First-principles data

With HSE06 hybrid DFT, we obtain for ScRhNiGa (space group #216) a volume per atom of 14.3 Å³/atom.
Calculations on CdYAuGa (space group F-43m) with DFT (PBEsol) (remark: doubtful) yield a density of states N(E) averaged over approximately E_F ± 0.2 eV of 0.359 states/eV per atom and a mean Fermi velocity ⟨v_F⟩ of 8.100 10⁵ m/s.
Calculations on Na₃HgF₆ (space group #146) (at 4 GPa) with DFT (PBEsol) (remark: without LO-TO splitting) yield a top zone-centre optical mode of 430 1/cm.
With OFR2, we obtain for Sn₂Si₇C (space group #160) ((0001)-plane biaxial strain: -0.75%) a density of states N(E) averaged over approximately E_F ± 0.2 eV of 0.108 states/eV per atom.
With DFT (PBEsol), we obtain for Ag2GeS3 (space group Cc) (-0.5% biaxial strain in the (010) plane) a ΔE vs. the undeformed cell of 0.289 meV/atom and an average in-plane stress (tensile positive) of -0.430 GPa.
With HSE06 hybrid DFT, we obtain for cesium dibromoiodide (CsIBr₂) (space group #166) a bulk modulus B of 8 GPa.
Calculations on Hf₃Ni₆Zn₂Ga (space group #71) with r2SCAN meta-GGA yield a ΔH_f of -0.46 eV per atom.
With DFT-LDA, we obtain for MgPb₂ZnSe₄ (space group #111) a volume per atom of 30.5 Å³/atom.